4H-SiC, C_i-S_C associate, 4H polytype, charge +1, spin 1/2, on the hexagonal site of C, about C1 symmetry, nucleus: C with 1 C at 1.42 Å and 3 Si at 1.81 to 1.87 Å, 1.42 Å from the atom with the most spin by r²SCAN on HSE06 geometries (remark: in a test radical the isotropic part was over 25% off the all-electron value) → carbon-13 contact hyperfine coupling -0.17 MHz, ¹³C anisotropic hyperfine parameter b (A∥ = a + 2b) 8.18 MHz
C in Fd-3m, Ni on C's site, charge +1, spin 1/2, about C2v symmetry, nucleus: C with 4 C at 1.47 to 1.55 Å, 2.59 Å from the atom with the most spin, mean of 2 alike by r²SCAN on HSE06 geometries (remark: in a test radical the isotropic part was over 25% off the all-electron value) → carbon-13 contact hyperfine coupling -5.08 MHz, ¹³C anisotropic hyperfine parameter b (A∥ = a + 2b) 2.39 MHz
h-BN in P63/mmc, B on N's site next to C on N's site, at the measured lattice, charge 0, spin 1/2, about C1 symmetry, nucleus: C with 4 B at 1.50 to 1.87 Å, part of the defect, 1.87 Å from the atom with the most spin by HSE06 → carbon-13 contact hyperfine coupling 12.4 MHz, ¹³C anisotropic hyperfine parameter b (A∥ = a + 2b) 9.28 MHz, Voronoi spin population of the atom 0.076 electrons, s contribution to the site's PAW-sphere spin magnetisation 0.003 electrons, atomic p spin population ρ_p (PAW sphere) 0.041 electrons
low quartz (SiO2), S_O-C_Si associate, charge -1, spin 1/2, about C1 symmetry, nucleus: C with 3 O at 1.33 to 1.36 Å, part of the defect and with the most spin by DD-PBE0 on HSE06 geometries (remark: a lower, rearranged state exists) → carbon-13 contact hyperfine coupling 479 MHz, ¹³C anisotropic hyperfine parameter b (A∥ = a + 2b) 71.9 MHz, Voronoi spin population of the atom 0.675 electrons
monoclinic HfO2, Nb_Hf-C_O associate, charge +2, spin 1/2, on the O site with 3 Hf at a mean 2.08 Å, about C1 symmetry, nucleus: C with 1 O at 1.40 Å, 1 Nb at 2.02 Å and 1 Hf at 2.30 Å, part of the defect and with the most spin by PBEsol on HSE06 geometries → carbon-13 contact hyperfine coupling 59.8 MHz, ¹³C anisotropic hyperfine parameter b (A∥ = a + 2b) 51.2 MHz, Voronoi spin population of the atom 0.566 electrons
beta-Ga2O3 in C2/m, Li_i-C_O associate, charge 0, spin 1/2, on the O site with 4 Ga at a mean 2.01 Å, about C1 symmetry, nucleus: C with 4 Ga at 1.92 to 2.23 Å and 1 Li at 2.17 Å, part of the defect and with the most spin by HSE06 (remark: this charge is never the stable one) → carbon-13 contact hyperfine coupling 44.5 MHz, ¹³C anisotropic hyperfine parameter b (A∥ = a + 2b) 59.2 MHz, Voronoi spin population of the atom 0.679 electrons, s contribution to the site's PAW-sphere spin magnetisation 0.018 electrons, atomic p spin population ρ_p (PAW sphere) 0.332 electrons